Computed values

Formula & Case & Method & Remark & Vacancy formation energy of Ir [eV] & E_f(Ir_i) [eV] \\
\hline
Ir self-diffusion along the coincidence interface of Ir(111) with Ta-terminated WC-type TaN(0001) & matched at 16:13 surface cells, rotated by 13.9°, TaN strained by 2.7% and 2.7% & RPBE & the same calculation in r2SCAN missed its lab check; an idealized interface & 1.07 & 3.86 \\